Computed values

Within HSE12s, a neutral Mg-on-Pt antisite defect (next to 4 Mo and 8 Pt) in MgMoPt$_{6}$ in P4/mmm, tetragonal (calculated in a cell of 32 atoms) is found to have a D(E) averaged from about 0.4 eV below to about 0.4 eV above E$_{F}$ of 0.410 states/eV per atom.
In the lab, Co2MnSn (L2_1, Fm-3m) shows an ordered moment of 3.6 μB (for Mn). Co$_{2}$MnSn in P4/mmm, tetragonal was studied in DFT (r2SCAN), where its D(E) averaged from about 0.4 eV below to about 0.4 eV above E$_{F}$ equals 0.732 states/eV per atom, its spin polarization near the Fermi level equals -11.42 % and its largest atomic spin magnetic moment equals 3.485 Bohr magnetons.
Within r2SCAN+D3(BJ), Hf replacing Zr in ClI$_{2}$Zr in Ama2, orthorhombic (1 out of 8) is found to have a D(E) averaged from about 0.4 eV below to about 0.4 eV above E$_{F}$ of 0.438 states/eV per atom.
CoGe$_{3}$NiPd$_{2}$Zr$_{2}$ in Amm2, orthorhombic was studied in DFT (r2SCAN), where its D(E) averaged from about 0.4 eV below to about 0.4 eV above E$_{F}$ equals 0.580 states/eV per atom.
Within r2SCAN+rVV10, As substituting for Si (next to 4 Co and 6 Si) in MoRuCoSi3 in R3m (1 in 18) is found to have a D(E) averaged from about 0.4 eV below to about 0.4 eV above E$_{F}$ of 0.325 states/eV per atom.
Within DFT (r2SCAN), Zr replacing Hf (site 1 of 2) in AsC$_{2}$Hf$_{4}$Sb in P$\bar{6}$m2, hexagonal (1 out of 16) is found to have a D(E) averaged from about 0.4 eV below to about 0.4 eV above E$_{F}$ of 0.416 states/eV per atom.
Within r2SCAN+rVV10, In replacing Au (site 2 of 3) in AgAu$_{4}$Ga$_{3}$La$_{2}$ in C222, orthorhombic (1 out of 12) is found to have a D(E) averaged from about 0.4 eV below to about 0.4 eV above E$_{F}$ of 0.514 states/eV per atom.
NbRh$_{2}$Ta$_{5}$ in P$\bar{4}$m2, tetragonal was studied in TM, where its D(E) averaged from about 0.4 eV below to about 0.4 eV above E$_{F}$ equals 0.697 states/eV per atom.
Within DFT (r2SCAN), Hf replacing Ru in B$_{3}$Ru$_{2}$ in P6$_{3}$/mmc, hexagonal (1 out of 16) is found to have a D(E) averaged from about 0.4 eV below to about 0.4 eV above E$_{F}$ of 0.224 states/eV per atom.
A neutral Si monovacancy (9-fold site) in HfNi$_{6}$Si$_{4}$ in P$\bar{6}$m2, hexagonal (calculated in a cell of 33 atoms) was studied in hybrid DFT (HSE06) (remark: doubtful: the average over energy may be far from the value at the Fermi level itself, and can even change the other way), where its D(E) averaged from about 0.4 eV below to about 0.4 eV above E$_{F}$ equals 0.352 states/eV per atom.
Within DFT (PBEsol), CFe$_{2}$MnSc in P4/mmm, tetragonal is found to have a D(E) averaged from about 0.4 eV below to about 0.4 eV above E$_{F}$ of 0.957 states/eV per atom and a largest atomic spin magnetic moment of 1.478 Bohr magnetons.
Cd replacing Pd (11-fold site) in Pd$_{6}$Si$_{4}$Zr in P$\bar{6}$m2, hexagonal (1 out of 36) was studied in hybrid DFT (HSE06), where its D(E) averaged from about 0.4 eV below to about 0.4 eV above E$_{F}$ equals 0.298 states/eV per atom.
Pt$_{2}$Se$_{3}$Te in P1, triclinic was studied in rev-vdW-DF2, where its D(E) averaged from about 0.4 eV below to about 0.4 eV above E$_{F}$ equals 0.302 states/eV per atom.
AsCu$_{3}$S$_{4}$ in P$\bar{4}$3m, cubic was studied in DFT (r2SCAN), where its D(E) averaged from about 0.4 eV below to about 0.4 eV above E$_{F}$ equals 0.332 states/eV per atom.
Within DFT (r2SCAN), Au substituting for Ag (site 1 of 4) in Ag4Cu3Al in R3m (1 in 16) is found to have a D(E) averaged from about 0.4 eV below to about 0.4 eV above E$_{F}$ of 0.272 states/eV per atom.
Cu$_{4}$S$_{2}$SeTe in P1, triclinic was studied in SOGGA, where its D(E) averaged from about 0.4 eV below to about 0.4 eV above E$_{F}$ equals 0.247 states/eV per atom.
Within HSE12s, Bi replacing Ta in MoRuTaTi in F$\bar{4}$3m, cubic (1 out of 8) is found to have a D(E) averaged from about 0.4 eV below to about 0.4 eV above E$_{F}$ of 0.636 states/eV per atom.
In$_{2}$PdRh in P4/mmm, tetragonal was studied in DFT (r2SCAN), where its D(E) averaged from about 0.4 eV below to about 0.4 eV above E$_{F}$ equals 0.416 states/eV per atom.
Within DFT (r2SCAN), Ge replacing Sn in AgAu$_{2}$In$_{2}$Sn in P$\bar{4}$m2, tetragonal (1 out of 4) is found to have a D(E) averaged from about 0.4 eV below to about 0.4 eV above E$_{F}$ of 0.343 states/eV per atom.
Within DFT (r2SCAN), a neutral Sn vacancy (5-fold site) in La2Rh4GaSn3 in P-4m2 (30-atom cell) is found to have a D(E) averaged from about 0.4 eV below to about 0.4 eV above E$_{F}$ of 0.633 states/eV per atom.
Within MS-PBEl, P substituting for Sb in Zr5Sb3Se in P63/mcm (1 in 12) is found to have a D(E) averaged from about 0.4 eV below to about 0.4 eV above E$_{F}$ of 0.575 states/eV per atom.
Ga$_{4}$InP$_{2}$Sb$_{3}$ in Cm, monoclinic was studied in DFT (r2SCAN) (remark: doubtful: the average over energy may be far from the value at the Fermi level itself, and can even change the other way), where its D(E) averaged from about 0.4 eV below to about 0.4 eV above E$_{F}$ equals 0.025 states/eV per atom.
Within optB88-vdW, P replacing C in CCo$_{3}$CuLa in P6/mmm, hexagonal (1 out of 6) is found to have a D(E) averaged from about 0.4 eV below to about 0.4 eV above E$_{F}$ of 0.824 states/eV per atom.
TaRuCu in I4mm was studied in optPBE-vdW, where its D(E) averaged from about 0.4 eV below to about 0.4 eV above E$_{F}$ equals 0.619 states/eV per atom.
Al$_{3}$Hf$_{2}$Zn in R$\bar{3}$m, rhombohedral was studied in DFT (r2SCAN), where its D(E) averaged from about 0.4 eV below to about 0.4 eV above E$_{F}$ equals 0.403 states/eV per atom.
Ni$_{2}$PdPtSi$_{2}$ in P4mm, tetragonal was studied in MGGAC, where its D(E) averaged from about 0.4 eV below to about 0.4 eV above E$_{F}$ equals 0.180 states/eV per atom.
Within MS-PBEl, WFePt2 in P4/mmm is found to have a D(E) averaged from about 0.4 eV below to about 0.4 eV above E$_{F}$ of 0.557 states/eV per atom, a spin polarization near the Fermi level of -24.84 % and a largest atomic spin magnetic moment of 3.115 Bohr magnetons.
Within DFT (r2SCAN), Ta4V2MnCo5 in Amm2 is found to have a D(E) averaged from about 0.4 eV below to about 0.4 eV above E$_{F}$ of 0.933 states/eV per atom, a spin polarization near the Fermi level of -4.65 %, a largest atomic spin magnetic moment of 2.626 Bohr magnetons and a formation energy referenced to the P63/mmc phases of Ta$_{2}$VMn$_{3}$ and Ta$_{2}$VCo$_{3}$ of -13.89 meV per atom.
Within hybrid DFT (HSE06), Co replacing Nb in A15 Nb$_{3}$Rh (1 out of 24) is found to have a D(E) averaged from about 0.4 eV below to about 0.4 eV above E$_{F}$ of 0.573 states/eV per atom.
Within DFT (r2SCAN), a neutral P-on-As antisite (next to 2 Nb and 4 Ta) in Ta2Nb4As3P3 in Cm (36-atom cell) is found to have a D(E) averaged from about 0.4 eV below to about 0.4 eV above E$_{F}$ of 0.227 states/eV per atom.
Within DFT (PBEsol), P substituting for B in Ba2Pd6BAs in R-3m (1 in 4) is found to have a D(E) averaged from about 0.4 eV below to about 0.4 eV above E$_{F}$ of 0.512 states/eV per atom.
Li substituting for Ag (next to 10 Ag and 2 Al) in Ag2Al in P2/m (1 in 16) was studied in OFR2 (remark: doubtful), where its D(E) averaged from about 0.4 eV below to about 0.4 eV above E$_{F}$ equals 0.265 states/eV per atom.